Computed values

[LAK ΔSCF on r2SCAN geometries] TiN(001)/a-Ta₂O₅/TiN(001) stack with 5.2 extra O atoms per nm², O atom (bonded to 1 Ti at 1.84 Å and 1 Ta at 1.92 Å with an angle of 153°; 3.5 Å from the defect's centre; 2.0 Å into the amorphous Ta2O5 from the electrode's outer plane) at interstitial H (2.4 Å into the amorphous Ta2O5 from the electrode's outer plane) in a stack (remark: atoms' shifts narrowly missed their lab check; one small model of the interface; the shift's zero is unsure by a few tenths of an eV): core-level O 1s binding-energy shift (relative to the mean line 3 to 5.5 Å from the metal in the amorphous Ta2O5 without the defect) = -0.37 eV
[r2SCAN+rVV10] polar orthorhombic (Pca21) ZrO2 with Sc on 12.5% of the cation sites and W on 6.25% of the cation sites, stress-free, one quasi-random Zr26Sc4W2O64 cell, uniform polarization reversal with the polar and spacer layers swapping roles (remark: not checked against measurements; another path to the same state is lower): switching barrier = 66.3 meV per formula unit
[r2SCAN+rVV10] Ni_3 on F-terminated TiN(111), F filling every site of the next N layer, lowest-lying isomer found, unreacted with the support (remark: this method missed its lab check; rests on an intact structure that is metastable against reacting with the surface; an idealized termination): binding energy per atom against isolated adatoms (positive if bound) = 0.67 eV, energy to detach one atom as an isolated adatom = 1.63 eV, energy per atom relative to the bulk metal = 2.96 eV, binding energy per atom against free atoms (positive if bound) = 1.89 eV
[rev-vdW-DF2] reaction Pt(MeCp)(CH3)3(g) + 9 HCOOH(g) → Pt(s) + 18 CO(g) + 17 H2(g) (remark: this method missed its lab check, putting depositions too far uphill): electronic reaction energy = 22.04 eV, reaction free energy with each gas at 1 bar (200 °C) = 1.71 eV, reaction free energy with each gas at 1 bar (300 °C) = -1.64 eV, reaction free energy with each gas at 1 bar (400 °C) = -5.02 eV